{"formula": "Sn-doped polar orthorhombic HfO2 (Pca2₁) with Sn on 6.25% of cation sites", "case": "(001) film, in-plane biaxial strain 0%, a single quasi-random Hf30Sn2O64 configuration", "xc": "r²SCAN+rVV10", "Sn effective coordination number": 6.6, "average length of bonds to Sn [Å]": 2.116, "Hf effective coordination number": 6.8, "average length of bonds to Hf [Å]": 2.132, "O effective coordination number": 3.4, "average length of bonds to O [Å]": 2.129}
{"formula": "polar orthorhombic (Pca21) ZrO2 with uncompensated vacancies on 3.12% of the O sites", "case": "(111) film at -2% biaxial strain, Zr32O62 cell, uniform polarization reversal with the polar and spacer layers swapping roles", "xc": "r²SCAN", "remark": "not checked against measurements", "energy barrier for polarization reversal [meV per formula unit]": 32.7, "energy of the switched state relative to the initial state, with the dopant sites unchanged [meV per formula unit]": 13.6, "ferroelectric polarization Ps along c, half of the total reversal 2P_s [μC cm⁻²]": 57.2}
{"formula": "(101) surface of α-cristobalite SiO2 with a single-silanol density of 4.9 nm⁻²", "case": "surface O atom (bonded to Si, and to Si of the adsorbate; 0.3 Å below the adsorbate-free surface's top heavy atom) beside the adsorbed product of the step O-H* + SiMe(OMe)3 → O-SiMe(OMe)2* + MeOH, surface coverage 0.61 nm⁻²", "xc": "HSE06 ΔSCF on r²SCAN+rVV10 geometries", "remark": "its lab check passed, but had no case like this; the product may have lower forms", "O 1s binding energy (referenced to the vacuum level of the adsorbate-free surface, calibrated to one measured line) [eV]": 538.06, "O 1s core-level shift with respect to the substrate line [eV]": 0.11}
{"formula": "a-GaZnO (Ga:Zn = 1:1)", "case": "O atom (bonded to 2 Ga and 1 Zn at 1.84 to 2.01 Å), undefected host, quenched structure no. 6", "xc": "r²SCAN with semicore states", "remark": "such values missed their lab check; a learned potential made the glass", "¹⁷O C_Q [MHz]": 5.69}
{"formula": "4H-SiC(0001) with an overlayer of Al2O3", "case": "Al atom (bonded to 5 O at 1.88 to 2.05 Å; 4.1 Å from the defect's centre; 2.1 Å into the amorphous Al2O3 from the interface at the Si face (0001) of 4H-SiC) at interstitial H (charge +1; 4.0 Å into the amorphous Al2O3 from the interface at the Si face (0001) of 4H-SiC) in a stack", "xc": "PBEsol ΔSCF on HSE06 geometries", "remark": "atoms' shifts narrowly missed their lab check; one small model of the interface; the frozen core made Al's shifts 12% off in test molecules", "Al 2p BE shift (reference: mean peak position inside the amorphous Al2O3, defect absent) [eV]": 0.78, "Al 2p initial-state shift with respect to the average binding energy in the interior of the amorphous Al2O3 without the defect [eV]": 0.94, "Al 2p final-state shift, referenced to the mean peak position in the interior of the pristine amorphous Al2O3 [eV]": -0.16}
{"formula": "GaN(0001) covered with ¾ Cl per top-layer Ga", "case": "one impact of a neutral 15 eV Ar atom, at normal incidence, aiming point 0.1 Å from the highest-lying atom (Cl), impact line 0.13 Å from Cl 2.1 Å higher than the top and 0.40 Å from Ga at the top, slab temperature 0 K, at the maximum of the force on the projectile", "xc": "r²SCAN molecular dynamics", "remark": "one trajectory, not a mean", "F_net on the projectile [eV/Å]": 22.5, "internuclear distance between the projectile and the closest Cl atom [Å]": 1.78, "projectile depth d below the host's uppermost atom (d < 0 above it) [Å]": -3.63}
{"formula": "the aqueous cleavage of the Si-Si bond of SiH2-Si on an edge of a ten-atom cage cut from silicon and capped with H, as on a (100) face (a cluster model of silicon) by HF with H3O⁺", "case": "3 further explicit waters, etchant at 1 mol/L, its parts already together, direct path with no adduct", "xc": "LC-ωPBE-D3(BJ)/SMD//B3LYP-D4", "remark": "this method missed its lab check", "Gibbs free energy of the reactant complex relative to the separated reactants at 25 °C [kJ mol⁻¹]": 25.6, "relative free energy of the TS (Si-F formation, Si-Si cleavage and 4 H transfers, separated reactants = 0, 25 °C) [kJ mol⁻¹]": 144.7, "Gibbs energy ΔG of the post-reactive complex relative to the reactants at infinite separation (25 °C) [kJ mol⁻¹]": -19.3}
{"formula": "one additional He atom incorporated in an amorphous MoN matrix", "case": "in one cell, at the highest saddle of the easiest endless path, with nearby atoms Mo 1.83, N 1.84, N 1.96, N 1.99, Mo 2.27 Å away, without zero-point energy", "xc": "PBEsol on rescaled r²SCAN geometries", "remark": "not checked against measurements; a lower path may have been missed; for H in metallic glasses such barriers are mostly above the measured ones; a learned potential made the glass", "activation energy for helium permeation per atom, relative to the gas [eV]": 3.59, "diffusion activation energy ED [eV]": 2.59}
{"formula": "molybdenum monocarbide (MoC)", "sg": "P-6m2, no. 187", "case": "silver atom occupying a carbon lattice site", "xc": "optB86b-vdW on r²SCAN geometries", "remark": "not checked against measurements", "solution energy of Ag relative to bulk Ag and diamond [eV]": 8.68}
{"formula": "4H-silicon carbide", "case": "magnesium atom occupying a silicon lattice site complexed with a carbon self-interstitial, 4H polytype, charge +1, Cs symmetry, local vibrational mode: the 3rd highest of 8, mostly of atoms other than the defect's C and Mg", "xc": "RPBE at r²SCAN's lattice", "remark": "may lie within the host's longitudinal optical band", "ν_harm [cm^-1]": 971}
{"formula": "sinoite (disilicon dinitride oxide)", "case": "phosphorus atom occupying a silicon lattice site complexed with a phosphorus atom occupying a silicon lattice site, charge -1, spin 1/2, about C1 symmetry, nucleus: O with 1 P at 1.62 Å and 1 Si at 1.64 Å, 1.62 Å from the atom with the most spin", "xc": "r²SCAN on HSE06 geometries", "remark": "this charge is never the stable one", "¹⁷O NQCC [MHz]": -5.38, "site spin magnetisation (Voronoi-cell integration) [electrons]": 0.091}
{"formula": "C substituting for Si close to the interface between SiO2 and 4H-SiC(1-100)", "case": "0.3 Å into 4H-SiC from interface 2, site bonded to 3 C + 1 O", "xc": "TASK", "remark": "one site in one model; a metastable level in HSE06; the same calculation in HSE06 missed its lab check", "defect level (+1/0) above EV of 4H-SiC [eV]": 0.00, "defect level (0/-1) above EV of 4H-SiC [eV]": 2.95}
{"formula": "bare Si0.5Ge0.5(100), with buckled dimers (p(2×2))", "case": "reacted F2 (split into 2 × F (on Si)), coverage 0.82 per nm²", "xc": "r²SCAN on r²SCAN+rVV10 geometries", "remark": "one random arrangement of the alloy; other products may be lower", "vacuum level (VL) shift due to the adsorbate, referenced to the adsorbate-free surface [eV]": 0.36}
{"formula": "*Si2H6 + *I → *SiH3SiH2 + *HI over Si-terminated HfSi(210) (cell axes b < c < a)", "xc": "optB88-vdW//rev-vdW-DF2", "remark": "the same calculation in rev-vdW-DF2 missed its lab check; an adsorbate has partly split; the barrier may be too low, as DFT didn't follow the whole path; the barrier may be far too high, as the path may not begin at the reactant's lowest pose", "reaction barrier referenced to the separately adsorbed reactants [eV]": 1.77}
{"formula": "vapor-phase conversion of TaBr5 and TiCl4 into TaBr4Cl and TiBrCl3 by exchange of ligands", "xc": "PW6B95-D3(BJ)//ωB97X-D3(BJ)", "remark": "not checked against measurements", "H(products) − H(reactants) at 298 K [kJ mol⁻¹]": -2.6}
{"formula": "hydroxylated monoclinic ZrO2(-111), with 4.5 bridging OH per nm²", "case": "C atom (bonded to 2 H and 2 C) of intact adsorbed Si(nPr)Cl3, coverage 0.75 per nm²", "xc": "PBEsol ΔSCF on r²SCAN+rVV10 geometries", "remark": "not checked against measurements; partly dissociated, with a bond stretched by over 18%; at best metastable, as a reacted form is lower; a bond of the surface opens", "core-level C 1s binding-energy shift (relative to C bonded to 2 H and 2 C in gaseous Si(nPr)Cl3) [eV]": -1.79}
{"formula": "the reactant complex of the gas-phase protolysis RhF6 + HCOOH → Rh(HCOO)F5 + HF", "case": "quartet", "xc": "PW6B95-D3(BJ)//ωB97X-D3(BJ)", "remark": "not checked against measurements", "enthalpy relative to the separated reactants at 298 K [kJ mol⁻¹]": -77.3}
{"formula": "Ru1 Ti1", "sg": "Pm-3m, no. 221", "case": "cadmium atom occupying a ruthenium lattice site", "xc": "optB86b-vdW on r²SCAN geometries", "remark": "not checked against measurements", "defect formation energy of dissolved Cd, chemical potentials fixed by bulk Cd and bulk Ru [eV]": 2.49}
{"formula": "N on Si's site near the interface of pseudomorphic Si0.75Ge0.25 on Si(001)", "case": "Si side of interface 1, d = 0.3 Å", "xc": "HSE", "remark": "one site in one model; this method missed its lab check", "thermodynamic charge transition level ε(+1/0) referenced to the Si0.75Ge0.25 valence band maximum [eV]": 0.13, "thermodynamic charge transition level ε(0/-1) referenced to the Si0.75Ge0.25 valence band maximum [eV]": 0.61}
{"formula": "gaseous Zr(NH2)3(NMe2)", "case": "name: triamido(dimethylamido)zirconium", "xc": "CCSD(T)//ωB97X-D3(BJ)", "remark": "not checked against measurements", "vertical ionization energy [eV]": 8.14, "adiabatic ionization energy [eV]": 7.22}
{"formula": "e⁻ + BCl2(hmds) → BCl2 + hmds⁻ (gas-phase DEA)", "case": "hmds: bis(trimethylsilyl)amido", "xc": "ωB97M-V//ωB97X-D3(BJ)", "remark": "not checked against measurements", "0 K thermochemical threshold energy [eV]": 3.12}
{"formula": "near-interface Ga vacancy in a pseudomorphic Al0.5Ga0.5N/GaN(0001) heterostructure", "case": "4.2 Å into the GaN from interface 2, the N face, (000-1), of GaN against Al0.5Ga0.5N, at a site bonded to 4 N, Fermi level at the VBM of GaN, against α-Ga", "xc": "r²SCAN", "remark": "one site in one model; the defect moves or rebonds away from this site; not checked against measurements", "ΔHf (q = +4) [eV]": 7.54, "ΔHf (q = +3) [eV]": 7.13, "ΔHf (q = +2) [eV]": 7.46}
{"formula": "o-hafnia", "sg": "Pca21, no. 29", "case": "magnesium atom occupying a hafnium lattice site, spin state with total moment 1 μB for defect charge +1 and 0 μB for defect charge 0, metastable form of the defect at charge 0", "xc": "HSE", "remark": "the same atoms are lower as another defect; from an extrapolated curve; such values missed their lab check", "Franck–Condon energy EFC in final charge state +1, from the ground-state geometry of initial charge state 0 [eV]": 1.20, "mean number of phonons emitted (Huang–Rhys factor) on relaxing in charge state +1 from the charge 0 geometry": 34}
{"formula": "lone Co atom adsorbed on Ta(110) with both in-plane lattice constants expanded by 1.5%", "xc": "GGA-PBEsol", "remark": "the same calculation in r2SCAN+rVV10 missed its lab check on metal adatoms; functionals disagree on its spin", "adatom binding energy relative to the free atom (negative = bound) [eV]": -5.617}
{"formula": "O atom adsorbed on the mixed Al/Rh-terminated RhAl(110) surface with 5.9 O/nm² preadsorbed", "case": "cell cross-section 1.01 nm^2", "xc": "rev-vdW-DF2", "remark": "this method missed its lab check on clean surfaces", "formation energy w.r.t. H2O(g) + H2(g) [eV]": -0.52, "change in E_ads with respect to the pristine surface (positive = less strongly bound) [eV]": 0.04}
{"formula": "a-InZnO (In:Zn = 1:3)", "case": "O atom (bonded to 3 Zn; 3.11 Å from the defect) at an O vacancy (charge +2; the missing O was bonded to 2 In and 1 Zn; nearest metals In at 2.4 Å, In at 2.4 Å, Zn at 2.7 Å, Zn at 3.0 Å and Zn at 3.4 Å)", "xc": "r²SCAN", "remark": "such values missed their lab check; a learned potential made the glass", "¹⁷O C_Q [MHz]": 4.69, "ηQ": 0.48}
{"formula": "the reaction HMe-amd* → Me-amd* + H* on Al/Cu-terminated θ-CuAl2(101)", "case": "HMe-amd: N,N'-dimethylacetamidine, Me-amd: N,N'-dimethylacetamidinate", "xc": "harmonic transition-state theory on optB88-vdW//rev-vdW-DF2", "remark": "the same calculation in rev-vdW-DF2 missed its lab check on barriers", "log₁₀ of the forward rate constant kf (s⁻¹) at 200 °C": 6.0, "log₁₀ of the forward rate constant kf (s⁻¹) at 300 °C": 7.0, "log₁₀ of the forward rate constant kf (s⁻¹) at 400 °C": 7.8, "log10(k_rev/s⁻¹) at 300 °C, per site at unit coverages": 2.3, "reactive sticking coefficient at 300 °C (log10)": 0.0}
{"formula": "monoclinic gallium(III) oxide", "case": "beryllium atom occupying a gallium lattice site complexed with a sulfur atom occupying an oxygen lattice site, charge +3, O position with CN 4 and d(O–Ga) = 1.87–2.07 Å, plus Ga position with CN 6 and d(Ga–O) = 1.94–2.07 Å", "xc": "r²SCAN", "remark": "such values missed their lab check, which had only other elements", "initial-state Ga 2p core-level shift (CLS) in binding energy vs. pristine bulk, mean over 2 atoms 2.7 Å from the defect centre [eV]": 1.42, "initial-state Ga 2p core-level shift ΔEB with respect to the perfect crystal for the atom at 2.9 Å from the defect centre [eV]": 1.37, "initial-state Ga 2p core-level shift (CLS) in binding energy vs. pristine bulk, mean over 2 atoms 3.2 Å from the defect centre [eV]": 1.40, "initial-state Ga 2p core-level shift (CLS) in binding energy vs. pristine bulk, mean over 2 atoms 3.8 Å from the defect centre [eV]": 0.93}
{"formula": "the aqueous oxidation of the In-P bond of In(OH)2(H2O)-PH2 (a cluster model of InP) by Br2", "case": "3 further explicit waters, etchant at 1 mol/L, multistep oxidation", "xc": "ωB97M-V/SMD//B3LYP-D4", "remark": "this method missed its lab check; rough, as its top isn't a saddle; the metal has fewer neighbors than in many solids, so may react far more easily than its film; the metal may hold too few waters; ωB97M-V's barriers on metals are below measured ones", "ΔG‡ at 25 °C (maximum rise in G from the reactants or any prior minimum) [kJ mol⁻¹]": 10.2, "log₁₀(k_TST/s⁻¹) per bond (25 °C, [etchant] = 1 M)": 11.0}
{"formula": "gallium phosphide (GaP)", "sg": "F-43m, no. 216", "case": "Ni_i at the P core of the perfect 60° dislocation, Burgers vector 1/2⟨110⟩, line along ⟨110⟩, glide plane (111), core structure: glide set, with a 5/7 ring and a single period, one defect per 15.4 Å of line", "xc": "r²SCAN", "dNN(Ni), bulk, q = 0 [Å]": 2.26, "Lowdin charge of Ni, bulk defect in charge state 0 [e]": 0.52, "V_rel in bulk (charge state 0) [Å³]": 6.0}
{"formula": "amorphous multicomponent oxide with In, Ga and Zn cations in a mole ratio of 10:1:1", "case": "O atom (bonded to 2 In, 1 Ga and 1 Zn; 2.52 Å from the defect) at an O vacancy holding two H (charge 0; as two H on metals; the missing O was bonded to 2 In and 1 Ga; nearest metals In at 1.8 Å, In at 2.1 Å, Ga at 2.9 Å, In at 3.2 Å and In at 3.5 Å)", "xc": "r²SCAN", "remark": "not checked against measurements; a learned potential made the glass; with the core hole its sign may differ", "initial-state contribution to the O 1s binding energy shift from the average over O atoms in the defect-free film [eV]": 0.33, "ΔEB(O 1s, initial state) with respect to the same site in the defect-free cell [eV]": -0.22}
{"formula": "amorphous multicomponent oxide with In, Ga and Zn cations in a mole ratio of 3:1:1", "case": "O atom (bonded to 2 In and 1 Ga; 2.59 Å from the defect) at interstitial H (charge -1; as H on metal; nearest metals In at 1.8 Å, In at 2.3 Å, In at 2.7 Å, In at 3.0 Å and Ga at 3.2 Å)", "xc": "HSE06 on r²SCAN geometries", "remark": "such values missed their lab check; a learned potential made the glass; usually not the lowest form at this charge", "¹⁷O C_Q [MHz]": 5.55}